| compound | system | theory | remark | result |
|---|---|---|---|---|
| ZnO(10-10) (wurtzite), fluorinated, 11.9 F per square nanometre | F atom (bonded to Mo, and to 2 Zn of the surface) of intact adsorbed MoF6, surface coverage 0.75 nm⁻² | PBEsol ΔSCF on r2SCAN+rVV10 geometries | its lab check passed, but had no case like this; the surface is metastable, as it has a lower form; partly dissociated, with a bond stretched by over 18%; at best metastable, as a reacted form is lower; a bond of the surface opens | core-level F 1s binding energy (from the vacuum level of the adsorbate-free surface, calibrated to one measured line) 691.99 eV |
| substrate-free GeO2 film (tetragonal rutile, P42/mnm) with (110) orientation and 4 layers of cations | cell: 2×1, cell area: 36 Å², HF uptake: 4 per face per cell | r2SCAN+rVV10 | not checked against measurements | mean bond length in cation layer 1 (counted from the surface, mean of both faces) 1.880 Å; mean bond length in cation layer 2 (counted from the surface, mean of both faces) 1.887 Å |
| solid Cr(C8H11N)(CO)3 (C8H11N has SMILES CN(C)c1ccccc1) | molecular crystal, SG P-1, 4 f.u./primitive cell | rev-vdW-DF2 | this method missed its lab check on differences between like compounds; melting and decomposition are ignored; this method overstates metal-organics' vapor pressures, on average over tenfold; this functional's sublimation energies depend on the pseudopotentials | log10 of the vapor pressure in Pa (25 °C) -4.1; log10 of the vapor pressure in Pa (100 °C) 0.0; log10 of the vapor pressure in Pa (150 °C) 1.9; log10 of the vapor pressure in Pa (200 °C) 3.4; sublimation temperature at a vapor pressure of 1 Torr 430 K |
| Ga2O3 in the amorphous phase | O atom (bonded to 3 Ga; 3.61 Å from the defect) at an O vacancy with one H 2.5 Å away (charge -1; as H on metal; the missing O was bonded to 3 Ga; the metals nearest to the vacant site are Ga at 1.1 Å, Ga at 1.6 Å, Ga at 2.5 Å, Ga at 3.1 Å and Ga at 3.4 Å) | HSE06 on r2SCAN geometries | such values missed their lab check; a learned potential made the glass; metals trap two of the electrons | quadrupole coupling C_Q of ¹⁷O 5.22 MHz |